| Formula | Space group | Case | Theory | Result |
|---|---|---|---|---|
| Mn₆BSi₂ | P6̄2m | - | DFT (PBEsol) | electronic density of states near the Fermi level (within about 0.4 eV) 0.947 states/eV per atom; spin polarisation in the vicinity of the Fermi level 41.13 %; max. atomic spin moment ms 1.859 Bohr magnetons |
| Nb₅Ta₄ (101̄0) | P3̄m1 | t_film = 12.0 Å | DFT (r2SCAN) | electronic density of states near the Fermi level (within about 0.2 eV) 1.264 states/eV per atom |